Simulation summary

LaFeSi2 (Cmcm) by r²SCAN => volume 18 A^3/atom
Ir4Zr3 (R-3, #148) by PBEsol+SOC => mean density of states in a window of roughly ±0.4 eV centred on EF 0.618 states/eV per atom
AlRu6Zr5 (C2/m, #12), tantalum substitutional on zirconium (site 3 of 3), site fraction 1/10 by HSE => substitution energy E_sub 0.3 eV
FeGe2 (iron digermanide) (P42/mnm, #136) by r²SCAN => volume 16 A^3/atom
NbRu6Ta2Ti3 (P4mm, #99), tungsten substitutional on tantalum (site 2 of 2), site fraction 1/4 by SCAN => mean density of states in a window of roughly ±0.4 eV centred on EF 0.763 states/eV per atom
Pt2W (010) (Immm, #71), film 5.9 angstroms in thickness by HSE => computed VBM–CBM gap 0.0 eV
La5GaSe4 (I4/m) by r²SCAN+D4 => mean density of states in a window of roughly ±0.2 eV centred on EF 0.432 states/eV per atom
PdPt3S8 (R-3m, #166), isolated sheet, layer number N = 1 by r²SCAN+D3(BJ) => IP 6.6 eV